At the PBEsol level, a neutral O vacancy (site 2 of 3) in Ca2Cr3O8 [C2/m] (26-atom cell, from the pure elements) shows a formation energy of 3.71 eV.
According to r²SCAN+rVV10, a neutral selenium-site vacancy (VSe) (next to 2 Ir and 1 Ni) in iridium nickel selenide (IrNiSe₄) [C2/m, No. 12] (36-atom cell, chemical potentials of the pure elements) has a formation energy of 1.92 eV.
According to r²SCAN+D3(BJ)-ATM, a neutral Pt-on-Cu antisite in MoPt9Cu2 [P4/mmm] (48-atom cell, from the pure elements) has a formation energy of 0.61 eV.
At the r²SCAN+rVV10 level, a neutral tellurium-on-tantalum antisite defect (TeTa) (next to 6 Se) in Ta₂W₂Se₇Te [Pm, No. 6] (24-atom cell, chemical potentials of the pure elements) shows a formation energy of 5.26 eV.